Calculated properties

When interstitial N in ordered Hf$_{0.5}$Zr$_{0.5}$O$_2$ (space group Pc, No. 7) (total magnetization (μB): 0 for q = +3, 1 for q = +2, metastable minimum for q = +3) is calculated with HISS (remark: this method missed its lab check), the transition level above valence band (+3/+2) is 1.49 eV and the transition level below conduction band (+3/+2) is 5.01 eV.

We ran HSE06 on a Sc atom occupying a Si lattice site paired with a Be atom occupying a Si lattice site in 4H-SiC (space group P6$_3$mc, No. 186) (minimum-energy configuration at every charge state) (remark: its two charges lie on unlike sites or axes; not checked against measurements) and found that its transition level above valence band (-1/-2) is 1.27 eV, its pressure coefficient of the transition level's height above the valence band (-1/-2) is 27 meV/GPa and its pressure coefficient of the transition level's depth below the conduction band (-1/-2) is -24 meV/GPa.

We ran DD-r2SCAN on substitutional N paired with substitutional C in diamond-cubic Ge (total magnetization (μB): 0 for q = -1, 1 for q = -2, metastable minimum for q = -1) (remark: it has rearranged away from the named sites; one charge is never the lowest (negative U); depends on the cell's size) and found that its transition level above valence band (-1/-2) is 0.35 eV and its transition level below conduction band (-1/-2) is 0.35 eV.

When the Se–vacancy pair in diamond cubic Si (space group Fd$\bar{3}$m, No. 227) (minimum-energy configuration at every charge state) is calculated with DD-r2SCAN (remark: the spin is unsure), the transition level above valence band (+1/0) is 0.51 eV, the pressure coefficient of the transition level's height above the valence band (+1/0) is 5 meV/GPa and the pressure coefficient of the transition level's depth below the conduction band (+1/0) is -22 meV/GPa.

We ran r2SCAN with HSE06 band edges on Pt on C's site in Si2CN4 (space group Aea2) (remark: spin-orbit coupling matters here, and is left out; less sure for a partly filled d or f shell; an unsure finite-size correction; the carriers may be the host's own; a charge may not be stable; the host's gap may be too narrow) and found that its transition level above valence band (-2/-3) is 4.91 eV, its transition level below conduction band (-2/-3) is 0.86 eV, its transition level above valence band (-3/-4) is 5.40 eV and its transition level below conduction band (-3/-4) is 0.37 eV.

We ran HSE06 on a Br atom occupying an O lattice site in monoclinic Ga$_2$O$_3$ (Wyckoff position 4i, 3-fold coordinated by Ga, average bond length 1.91 Å) (remark: a charge may not be stable; the carriers may be the host's own; the host's gap may be too narrow; this method missed its lab check) and found that its transition level above valence band (+2/+1) is 0.05 eV.

We ran G₀W₀@r2SCAN + r2SCAN relaxation energies on a Sb atom occupying a Si lattice site in zircon-type ZrSiO$_4$ (remark: a charge may not be stable; the host's gap may be too narrow; not converged with the cell's size; not checked against measurements) and found that its transition level above valence band (+1/0) is 4.08 eV and its transition level above valence band (0/-1) is 4.01 eV.

We ran PBEsol on r2SCAN geometries on interstitial Co in amorphous Zn$_2$SiO$_4$ (averaged over the lowest-energy site in each cell) (remark: not checked against measurements; a learned potential made the glass; charge or spin leaves the guest in some cells; inside a band) and found that its transition level above valence band (0/-1) is 2.81 eV.

We ran HSE06 on a La atom occupying a Hf lattice site paired with a C atom occupying an O lattice site in monoclinic HfO$_2$ (space group P2$_1$/c, No. 14) (O site with Hf coordination number 3 and average bond distance 2.08 Å, supercell moment 1 μB for charge +2, 2 μB for charge +1, metastable atomic arrangement for charge +1) (remark: it has rearranged away from the named sites; one charge is never the lowest (negative U)) and found that its transition level above valence band (+2/+1) is 4.01 eV and its transition level below conduction band (+2/+1) is 1.71 eV.

We ran DD-r2SCAN on C on O's site in monoclinic ZrO2 (space group P21/c) (on the O site with 3 Zr neighbours at a mean 2.09 Å, net spin 0 μB at charge +4 and 1 μB at charge +3) (remark: it has rearranged away from the named sites) and found that its transition level above valence band (+4/+3) is 2.88 eV and its transition level below conduction band (+4/+3) is 3.13 eV.

When a Si atom occupying an Al lattice site paired with a Ge atom occupying an Al lattice site in alpha-Al$_2$O$_3$ (minimum-energy configuration at every charge state) is calculated with HSE06 (remark: not checked against measurements), the transition level above valence band (0/-2) is 6.68 eV, the pressure coefficient of the transition level's height above the valence band (0/-2) is 48 meV/GPa and the pressure coefficient of the transition level's depth below the conduction band (0/-2) is 3 meV/GPa.

We ran DD-r2SCAN on a Tc atom occupying a Cd lattice site in zinc-blende CdTe (total magnetization (μB): 4 for q = +1, 5 for q = 0) (remark: the spin is unsure) and found that its transition level above valence band (+1/0) is 0.27 eV and its transition level below conduction band (+1/0) is 1.53 eV.

When interstitial Na in ordered Mg$_{0.125}$Zn$_{0.875}$Se (space group F$\bar{4}$3m, No. 216) (chemically ordered alloy) is calculated with r2SCAN with HSE06 band edges + a hydrogenic model with r2SCAN's band mass (remark: a lower state may be missing; the host's gap may be too narrow), the transition level above valence band (+1/0) is 2.47 eV and the transition level below conduction band (+1/0) is 0.02 eV.

We ran dielectric-dependent range-separated hybrid r2SCAN on Sn on W's site beside an adatom of H in free-standing monolayer 2H-WSe2 (remark: the same atoms are lower as another defect; such values missed their lab check) and found that its transition level above valence band (+1/0) is 0.57 eV, its transition level below conduction band (+1/0) is 2.01 eV, its transition level relative to the vacuum level (+1/0) is -5.20 eV, its transition level above valence band (0/-1) is 1.34 eV, its transition level below conduction band (0/-1) is 1.24 eV and its transition level relative to the vacuum level (0/-1) is -4.43 eV.

We ran G₀W₀@r2SCAN + r2SCAN relaxation energies on an Au atom occupying a Li lattice site in ferroelectric NbLiO$_3$ (space group R3c, No. 161) (remark: spin-orbit coupling matters here, and is left out; less sure for a partly filled d or f shell; the host's gap is unsure; not converged with the cell's size; not checked against measurements) and found that its transition level above valence band (+2/0) is 2.42 eV.

When interstitial Pt in hafnon (HfSiO$_4$) is calculated with G₀W₀@r2SCAN + r2SCAN relaxation energies (remark: a lower state may be missing; spin-orbit coupling matters here, and is left out; less sure for a partly filled d or f shell; the host's gap may be too narrow; not converged with the cell's size; not checked against measurements), the transition level above valence band (0/-2) is 5.57 eV and the transition level above valence band (-2/-4) is 7.11 eV.

When a Si atom occupying an Al lattice site paired with a Ca atom occupying an Al lattice site in 2H-AlN (minimum-energy configuration at every charge state) is calculated with r2SCAN (remark: the spin is unsure; the pair may not be bound; one charge would lose its carrier to a band; not checked against measurements), the transition level above valence band (+2/+1) is -0.37 eV, the pressure coefficient of the transition level's height above the valence band (+2/+1) is -5 meV/GPa and the pressure coefficient of the transition level's depth below the conduction band (+2/+1) is 47 meV/GPa.